ordered Ga0.25Al0.75P in P-43m, Sb(P), an ordered alloy, with the pure elements as reservoirs / r2SCAN with HSE06 band edges (remark: not checked against measurements) / formation energy with Fermi level in mid gap 1.40 eV / most stable charge with Fermi level in mid gap 0.00 e
ordered In0.5Al0.5P in P-4m2, Sc(Al), with the pure elements as reservoirs / r2SCAN with HSE06 band edges (remark: not checked against measurements) / formation energy with Fermi level in mid gap -0.59 eV / most stable charge with Fermi level in mid gap 0.00 e
Ga7AlAs8 in F-43m, interstitial Li, an ordered alloy, with the pure elements as reservoirs / r2SCAN with HSE06 band edges (remark: a lower state may be missing; not checked against measurements) / formation energy with Fermi level in mid gap -0.42 eV / most stable charge with Fermi level in mid gap 1 e
As2Se3 in C2/m, Be on As's site, on the 4i site with 6 Se neighbours at a mean 2.68 Å, with the pure elements as reservoirs / r2SCAN+rVV10 with HSE06 band edges (remark: not checked against measurements) / formation energy with Fermi level in mid gap -0.93 eV / most stable charge with Fermi level in mid gap -1 e
CdTe (cadmium telluride), Au(i), with the pure elements as reservoirs / HSE06 (remark: a lower state may be missing; not checked against measurements) / formation energy with Fermi level in mid gap 1.03 eV / most stable charge with Fermi level in mid gap 1 e / formation energy with Fermi level at valence band top (charge +1) 0.25 eV
GaAlSb2 in P-4m2, Pt on Ga's site, an ordered alloy, with the pure elements as reservoirs / r2SCAN+rVV10 with HSE06 band edges (remark: a lower state may be missing; not checked against measurements) / formation energy with Fermi level in mid gap 1.49 eV / most stable charge with Fermi level in mid gap 0.00 e
ordered In0.25Al0.75P in P-43m, K(In), an ordered alloy, with the pure elements as reservoirs / HSE06 (remark: not checked against measurements) / formation energy with Fermi level in mid gap 3.86 eV / most stable charge with Fermi level in mid gap -1 e / formation energy with Fermi level at valence band top (charge +3) 3.07 eV / formation energy with Fermi level at valence band top (charge +1) 3.50 eV / formation energy with Fermi level at valence band top (charge 0) 4.07 eV / formation energy with Fermi level at valence band top (charge -1) 5.06 eV
ordered Mg0.75Cd0.25Te in P-43m, Mo(Mg), an ordered alloy, with the pure elements as reservoirs / r2SCAN+rVV10 with HSE06 band edges (remark: not checked against measurements) / formation energy with Fermi level in mid gap 4.29 eV / most stable charge with Fermi level in mid gap 1 e